Simulation summary

TaMo4Si (P42/mmc); r2SCAN; shear modulus μ: 97 GPa; elastic modulus (E): 258 GPa
Ho7FeI12 (R-3); r²SCAN+rVV10; shear modulus μ: 15 GPa; elastic modulus (E): 37 GPa
Zn15PdTe15 (Pmn21); r2SCAN; shear modulus μ: 23 GPa; elastic modulus (E): 60 GPa
Ca4CdO5 (C2/m); r2SCAN; shear modulus μ: 74 GPa; elastic modulus (E): 184 GPa